Computed values

| Compound | System | Functional | Remark | Result |
|---|---|---|---|---|
| zero-bias MIM junction of FE Hf0.5Zr0.5O2(001) (Pca2_1) with W(110) on both sides | bcc W strained to fit an ordered-alloy film of 8 cation layers, sharp interfaces, single domain, P defined relative to cubic fluorite, top-electrode interface with 100% Al substitution in the outermost cation layer and 1/2 O removed per substituent, poled toward the top electrode | TASK on r2SCAN+rVV10 geometries | not checked against measurements | internal electric field along the film normal (positive along the polarization) -1.1 MV/cm |
| short-circuited CoSi2(001)/HfO2(001)/CoSi2(001) capacitor with a ferroelectric Pca2_1 film and Co-terminated electrodes | 8 cation layers thick, fluorite-type CoSi2 strained to match the film, abrupt interfaces, single domain, polarization relative to cubic fluorite | RPBE on r2SCAN+rVV10 geometries | not checked against measurements; the electrode is strained by up to 5.6% | internal electric field along the film normal (positive along the polarization) 6.6 MV/cm |
| a shorted capacitor of monoclinic (P21/c) Hf0.5Zr0.5O2 (001) between Ti-ended TiN(111) electrodes | 8 cation planes thick, ordered alloy, clamped to the polar phase's lattice, twofold axis a along the polar phase's long axis, rock-salt TiN strained to fit the film, abrupt single-domain model | TASK on r2SCAN+rVV10 geometries | not checked against measurements | magnitude of the film's internal electric field along the surface normal 0.2 MV/cm |
| shorted MIM structure with iridium-terminated IrAl(001) plates and a (001)-oriented P4mm BaTiO3 insulator | film: 17 cation layers, termination: TiO2, electrodes: IrAl (CsCl prototype) strained to the film, model: abrupt single-domain | r2SCAN+rVV10 | not checked against measurements; the electrode is strained by up to 6.2%; carriers spilled into the film in r2SCAN+rVV10, so barriers and fields reflect a pinned band edge, not the interface | internal electric field along the film normal (positive along the polarization) -1.7 MV/cm |
| short-circuited thin-film capacitor of (001)-oriented P4mm PbTiO3 contacted by the RuO2 planes of two SrRuO3(001) electrodes | 17 cation planes thick, ending in PbO, cubic perovskite SrRuO3 strained to fit the film, abrupt single-domain model, with Sr in place of all the outermost cations at its top interface, polarized toward the top interface | PBEsol on r2SCAN+rVV10 geometries | not checked against measurements; carriers spilled into the film in r2SCAN+rVV10, so barriers and fields reflect a pinned band edge, not the interface | internal electric field along the film normal (positive along the polarization) -3.8 MV/cm |
| short-circuited Ni(111)/wurtzite GaN(0001)/Ni(111) capacitor | monodomain ferroelectric 8 cation layers thick, fcc Ni constrained to its in-plane lattice, abrupt interfaces | LDA on r2SCAN+rVV10 geometries | not checked against measurements | internal electric field along the film normal (positive along the polarization) 2.5 MV/cm |
| shorted PbTiO3-based FeCAP (P4mm phase, (001) orientation) with Pt(001) electrodes | 17 cation planes thick, ending in PbO, fcc Pt strained to fit the film, abrupt single-domain model, with La in place of all the outermost cations at its top interface, polarized away from the top interface | LDA on r2SCAN+rVV10 geometries | not checked against measurements; a band edge is near the Fermi level in r2SCAN+rVV10, so carriers may spill into the film | internal electric field along the film normal (positive along the polarization) -2.3 MV/cm |
| a shorted capacitor of wurtzite Al0.67Sc0.33N (0001) between Pt(111) electrodes | 8 cation planes thick, ordered alloy with zigzag chains of the rarer cation, fcc Pt strained to fit the film, abrupt single-domain model, with 1/3 N added for each outermost cation at its top interface, polarized toward the top interface | TASK on r2SCAN+rVV10 geometries | not checked against measurements | internal electric field along the film normal (positive along the polarization) 2.0 MV/cm |
| zero-bias MIM junction of FE HfO2(001) (Pca2_1) with Mo(110) on both sides | ferroelectric thickness 8 cation layers, mismatch strain applied to the bcc Mo metal, abrupt junctions, one domain, P referred to centrosymmetric cubic fluorite | TASK on r2SCAN+rVV10 geometries | not checked against measurements | internal electric field along the film normal (positive along the polarization) 1.5 MV/cm |
| zero-bias MIM junction of FE Hf0.5Zr0.5O2(001) (Pca2_1) with Mo(110) on both sides | 8 cation planes thick, ordered alloy, bcc Mo strained to fit the film, single domain, polarization counted from cubic fluorite, with Si in place of all the outermost cations at its top interface, polarized away from the top interface | RPBE on r2SCAN+rVV10 geometries | not checked against measurements | internal electric field along the film normal (positive along the polarization) -0.1 MV/cm |
| short-circuited SrNbO3(001)/wurtzite Al0.67Sc0.33N(0001)/SrNbO3(001) capacitor with SrO-terminated electrodes | 8 cation planes thick, ordered alloy with zigzag chains of the rarer cation, cubic perovskite SrNbO3 strained to fit the film, abrupt single-domain model | r2SCAN+rVV10 | not checked against measurements; an electrode reconstructed; carriers spilled into the film in r2SCAN+rVV10, so barriers and fields reflect a pinned band edge, not the interface | internal electric field along the film normal (positive along the polarization) -14.1 MV/cm |
| a shorted capacitor of polar (Pca21) Hf0.5Zr0.5O2 (111) between Pt(111) electrodes | 6 cation planes thick, ordered alloy, fcc Pt strained to fit the film, abrupt single-domain model, polarization counted from cubic fluorite | TASK on r2SCAN+rVV10 geometries | not checked against measurements; an electrode reconstructed | internal electric field along the film normal (positive along the polarization) 0.0 MV/cm |
| a shorted capacitor of tetragonal (P4mm) BaTiO3 (001) between Pt(001) electrodes | 17 cation planes thick, ending in TiO2, at -1% biaxial strain, fcc Pt strained to fit the film, abrupt single-domain model | LDA on r2SCAN+rVV10 geometries | not checked against measurements; sensitive to the k-mesh; carriers spilled into the film in r2SCAN+rVV10, so barriers and fields reflect a pinned band edge, not the interface | internal electric field along the film normal (positive along the polarization) -2.0 MV/cm |
| short-circuited TiN(111)/Al0.67Sc0.33N(0001)/TiN(111) capacitor with a wurtzite film and Ti-terminated electrodes | 12 cation layers thick, ordered alloy with minority cations in zigzag chains, rock-salt TiN strained to match the film, abrupt interfaces, single domain | PBEsol on r2SCAN+rVV10 geometries | not checked against measurements; the electrode is strained by up to 5.6% | internal electric field along the film normal (positive along the polarization) 3.5 MV/cm |
| zero-bias MIM junction of FE Hf0.5Zr0.5O2(111) (Pca2_1) with Ru(0001) on both sides | film thickness 8 cation planes, ordered cation arrangement, misfit strain taken up by hcp Ru, sharp interfaces, no domain walls, P measured from cubic fluorite | TASK on r2SCAN+rVV10 geometries | not checked against measurements | internal electric field along the film normal (positive along the polarization) 1.1 MV/cm |
| short-circuited TaN(111)/Al0.67Sc0.33N(0001)/TaN(111) capacitor with a wurtzite film and Ta-terminated electrodes | 8 cation layers thick, ordered alloy with minority cations in zigzag chains, rock-salt TaN strained to match the film, abrupt interfaces, single domain | PBEsol on r2SCAN+rVV10 geometries | not checked against measurements; the electrode is strained by up to 5.4%; a band edge is near the Fermi level in r2SCAN+rVV10, so carriers may spill into the film | internal electric field along the film normal (positive along the polarization) -3.8 MV/cm |
| wurtzite Al0.67Sc0.33N(0001) capacitor with W-terminated WN(0001) electrodes under short-circuit boundary conditions | 8-cation-layer monodomain film, minority cations ordered in zigzag chains, sharp interfaces, NiAs-structure WN electrodes strained to the film lattice | RPBE on r2SCAN+rVV10 geometries | not checked against measurements | internal electric field along the film normal (positive along the polarization) 5.0 MV/cm |
| short-circuited Cr(111)/wurtzite Al0.75Sc0.25N(0001)/Cr(111) capacitor | abrupt-interface single-domain slab with 8 cation planes, minority cations forming ordered zigzag chains, film lattice imposed in plane on bcc Cr | RPBE on r2SCAN+rVV10 geometries | not checked against measurements; the electrode is strained by up to 7.1%; an electrode reconstructed; sensitive to spin | internal electric field along the film normal (positive along the polarization) 0.3 MV/cm |
| a shorted capacitor of polar (Pca21) ZrO2 (001) between V-ended VN(111) electrodes | 8 cation planes thick, rock-salt VN strained to fit the film, abrupt single-domain model, polarization counted from cubic fluorite | LDA on r2SCAN+rVV10 geometries | not checked against measurements; the electrode is strained by up to 5.0% | internal electric field along the film normal (positive along the polarization) 1.2 MV/cm |
| zero-bias MIM junction of FE ZrO2(001) (Pca2_1) with Mo(110) on both sides | ferroelectric thickness 6 cation layers, mismatch strain applied to the bcc Mo metal, abrupt junctions, one domain, P referred to centrosymmetric cubic fluorite | LDA on r2SCAN+rVV10 geometries | not checked against measurements; the film is so thin that its interfaces distort its middle | internal electric field along the film normal (positive along the polarization) -0.8 MV/cm |
| short-circuited Al(110)/wurtzite AlN(0001)/Al(110) capacitor | monodomain ferroelectric 8 cation layers thick, fcc Al constrained to its in-plane lattice, abrupt interfaces | TASK on r2SCAN+rVV10 geometries | not checked against measurements | internal electric field along the film normal (positive along the polarization) 0.6 MV/cm |
| short-circuited Cu(110)/wurtzite AlN(0001)/Cu(110) capacitor | monodomain ferroelectric 8 cation layers thick, fcc Cu constrained to its in-plane lattice, abrupt interfaces | LDA on r2SCAN+rVV10 geometries | not checked against measurements | internal electric field along the film normal (positive along the polarization) -6.5 MV/cm |
| short-circuited thin-film capacitor of (001)-oriented P4mm BaTiO3 contacted by the SrO planes of two SrRuO3(001) electrodes | single-domain TiO2-terminated slab, 13 cation layers thick, cubic perovskite SrRuO3 constrained to the slab's in-plane lattice, abrupt contacts | PBEsol on r2SCAN+rVV10 geometries | not checked against measurements; a band edge may be pinned at the Fermi level | internal electric field along the film normal (positive along the polarization) -2.0 MV/cm |
| short-circuited Al(111)/wurtzite Al0.67Sc0.33N(0001)/Al(111) capacitor | 8 cation planes thick, ordered alloy with zigzag chains of the rarer cation, fcc Al strained to fit the film, abrupt single-domain model, with 2/3 N added for each outermost cation at its top interface, polarized away from the top interface | RPBE on r2SCAN+rVV10 geometries | not checked against measurements; an electrode reconstructed | internal electric field along the film normal (positive along the polarization) 0.4 MV/cm |
| shorted MIM structure with ruthenium-terminated RuAl(001) plates and a (001)-oriented P4mm KNbO3 insulator | film: 17 cation layers, termination: KO, electrodes: RuAl (CsCl prototype) strained to the film, model: abrupt single-domain | r2SCAN+rVV10 | not checked against measurements; the electrode is strained by up to 5.8%; sensitive to the k-mesh; carriers spilled into the film in r2SCAN+rVV10, so barriers and fields reflect a pinned band edge, not the interface | internal electric field along the film normal (positive along the polarization) -1.4 MV/cm |
| short-circuited TaC(111)/ZrO2(001)/TaC(111) capacitor with a polar Pca2_1 film and C-terminated electrodes | 8 cation layers thick, TaC (NaCl structure) strained to the film's in-plane lattice, single-domain state, abrupt interfaces, polarization zero at cubic fluorite | LDA on r2SCAN+rVV10 geometries | not checked against measurements; an electrode reconstructed | internal electric field along the film normal (positive along the polarization) 0.1 MV/cm |
| shorted BaTiO3-based FeCAP (P4mm phase, (001) orientation) with Au(001) electrodes | 16 cation-containing layers, TiO2/BaO lower/upper terminations, face-centred cubic Au strained into registry with the film, atomically abrupt, monodomain, after spontaneous down-to-up polarization reversal | r2SCAN+rVV10 | not checked against measurements; sensitive to the k-mesh; a band edge is near the Fermi level in r2SCAN+rVV10, so carriers may spill into the film | internal electric field along the film normal (positive along the polarization) 0.6 MV/cm |
| wurtzite Ga0.67Sc0.33N(0001) capacitor with N-terminated WN(0001) electrodes under short-circuit boundary conditions | 8-cation-layer monodomain film, minority cations ordered in zigzag chains, sharp interfaces, NiAs-structure WN electrodes strained to the film lattice | r2SCAN+rVV10 | not checked against measurements; an electrode reconstructed | internal electric field along the film normal (positive along the polarization) -2.6 MV/cm |
| t-KNbO3(001) (space group P4mm) between TiC(001) electrodes in short circuit | 17 cation planes thick, ending in NbO2, rock-salt TiC strained to fit the film, abrupt single-domain model | LDA on r2SCAN+rVV10 geometries | not checked against measurements; the electrode is strained by up to 8.1%; sensitive to the k-mesh; carriers spilled into the film in r2SCAN+rVV10, so barriers and fields reflect a pinned band edge, not the interface | internal electric field along the film normal (positive along the polarization) -0.9 MV/cm |
| wurtzite AlN(0001) capacitor with Zr-terminated ZrB2(0001) electrodes under short-circuit boundary conditions | 8 cation layers, AlB2-type ZrB2 pseudomorphic to the film, single ferroelectric domain, abrupt junctions | TASK on r2SCAN+rVV10 geometries | not checked against measurements | internal electric field along the film normal (positive along the polarization) 13.0 MV/cm |
| short-circuited HfN(111)/Al0.67Sc0.33N(0001)/HfN(111) capacitor with a wurtzite film and N-terminated electrodes | 8 cation layers thick, ordered alloy with minority cations in zigzag chains, rock-salt HfN strained to match the film, abrupt interfaces, single domain | RPBE on r2SCAN+rVV10 geometries | not checked against measurements; an electrode reconstructed | internal electric field along the film normal (positive along the polarization) -4.4 MV/cm |
| short-circuited thin-film capacitor of (001)-oriented P4mm KNbO3 contacted by the LaO planes of two LaNiO3(001) electrodes | single-domain NbO2-terminated slab, 17 cation layers thick, cubic perovskite LaNiO3 constrained to the slab's in-plane lattice, abrupt contacts | PBEsol on r2SCAN+rVV10 geometries | not checked against measurements; sensitive to the k-mesh; carriers spilled into the film in r2SCAN+rVV10, so barriers and fields reflect a pinned band edge, not the interface; rough, as the potential in the film isn't linear | internal electric field along the film normal (positive along the polarization) -0.1 MV/cm |